Calculated properties

diamond-cubic Ge (Fd-3m, cubic), Te at a substitutional site (TeGe), q = +1, spin S = 1/2 / DFT-r2SCAN (remark: sensitive to a small gap between the defect's levels) / spring constant for stretching between tellurium and the closest germanium atom: 3.8 eV/Å² / Te–Ge stretching force constant for the 2nd to 4th nearest Ge atoms: 3.2 eV/Å²